First-principles data

When the complex of CoH(CO)$_{3}$ with CH$_{2}$CHCH$_{2}$SiH$_{2}$SiH$_{3}$ formed when Co(CH$_{2}$CHCH$_{2}$)(CO)$_{3}$ and Si$_{2}$H$_{6}$ exchange ligands in the gas phase (singlet) is calculated with ωB97M-V//ωB97X-D3(BJ) (remark: not checked against measurements), the relative enthalpy at 298 K (vs. separated reactants) is -21.4 kJ/mol.